Calculated properties

Crystal & Space group & Case & Functional & Remark & Net magnetic moment [μB per atom] \\
\hline
Ga1 In1 Mo2 O6 & Pm & - & rev-vdW-DF2+U & - & 0.40 \\
Ba1 K1 O6 Ti2 & Fm-3m & - & GAM & - & 0.00 \\
I3 Na1 V1 & P63/mmc & - & r2SCAN & not the ground state & 0.60 \\
CoNi2Ga & P4/mmm & -1% uniaxial strain along [001] & PBEsol+SOC & - & 0.48 \\